r²SCAN predicts that tetragonal Mn6IrCo [P4/mmm, tetragonal] has a unit-cell parameter a of 4.994 Å, a cell parameter along the c axis of 3.502 Å, a D_calc of 11.04 g/cm³ and an average nearest-neighbor distance of 2.413 Å.
HSE predicts that orthorhombic La2Au4Zn2AlGa [C222, orthorhombic] has a theoretical energy gap of 0.00 eV.
r²SCAN gives rhombohedral Li3VSSe3 [R3m, rhombohedral] a lowest zone-center optical phonon frequency (negative if imaginary) of 48.54 1/cm.
GGA-PBEsol predicts that monoclinic Ba6SSe3Te2 [C2/m, monoclinic] (-1.6% biaxial strain in the (100) plane) has a strain energy per atom of 6.475 meV per atom and a mean in-plane stress σ_∥ (positive = tensile) of -1.748 GPa.